Simulation summary

trigonal Ga$_4$Se$_3$S [P3m1], Pb$_{Ga}$ (site 3 of 4), 1 out of 16
functional: PBE+D3(BJ)
remark: doubtful: the moment doesn't fit the electron count, so bands are partly filled on this k-mesh
net μ$_{spin}$ per cell: 0.667 μB
maximum local spin moment: 0.091 μB